{"formula": "YScRhPd", "sg": "Imm2", "xc": "r2SCAN+D3(BJ)", "electronic density of states near the Fermi level (within about 0.4 eV) [states/eV per atom]": 0.536}
{"formula": "Hf8C4N3", "sg": "C2/m", "case": "neutral O at an interstitial site, supercell size: 30 atoms", "xc": "v2-sregTM", "electronic density of states near the Fermi level (within about 0.4 eV) [states/eV per atom]": 0.236}
{"formula": "Al5NiRu5Nb", "sg": "I-4m2", "xc": "HISS", "electronic density of states near the Fermi level (within about 0.4 eV) [states/eV per atom]": 0.259}
{"formula": "RhMoZrHf", "sg": "P4mm", "case": "Ag dopant on a Rh site, 1 out of 8", "xc": "DFT-PBEsol", "electronic density of states near the Fermi level (within about 0.4 eV) [states/eV per atom]": 0.766}
{"formula": "Pt5Ag6", "sg": "Cm", "case": "neutral Ag vacancy (site 6 of 6), 33-atom cell", "xc": "DFT-PBEsol", "electronic density of states near the Fermi level (within about 0.4 eV) [states/eV per atom]": 0.591}
{"formula": "IrTa", "sg": "Pmma", "case": "Cd dopant on an Ir site (site 2 of 2), 1 out of 12", "xc": "hybrid DFT (HSE06)", "electronic density of states near the Fermi level (within about 0.4 eV) [states/eV per atom]": 0.609}
{"formula": "Pt2Pd4GeSi2", "sg": "P1", "case": "Fe substituting for Pt (3-fold site), 1 in 6", "xc": "DFT-PBEsol", "electronic density of states near the Fermi level (within about 0.4 eV) [states/eV per atom]": 0.292, "electron spin polarization in an energy window around EF [%]": -31.13, "total magnetic moment per cell [μ_B]": 2.38, "maximum local spin moment [μ_B]": 2.476}
{"formula": "In7CuLa2", "sg": "P4mm", "case": "Ag dopant on a Cu site, 1 out of 4", "xc": "SG4", "electronic density of states near the Fermi level (within about 0.4 eV) [states/eV per atom]": 0.428}
{"formula": "Co2VB4", "sg": "Immm", "xc": "hybrid DFT (HSE06)", "electronic density of states near the Fermi level (within about 0.4 eV) [states/eV per atom]": 0.205}
{"formula": "AgCu2SbTe4", "sg": "I-42m", "case": "As substituting for Te, 1 in 20", "xc": "GAM", "electronic density of states near the Fermi level (within about 0.4 eV) [states/eV per atom]": 0.442}
{"formula": "Sn5Ge7", "sg": "P2", "xc": "DFT (LDA)", "electronic density of states near the Fermi level (within about 0.4 eV) [states/eV per atom]": 0.099}
{"formula": "Cu5AlP", "sg": "P4/mmm", "xc": "r2SCAN+D3(BJ)-ATM", "electronic density of states near the Fermi level (within about 0.4 eV) [states/eV per atom]": 0.289}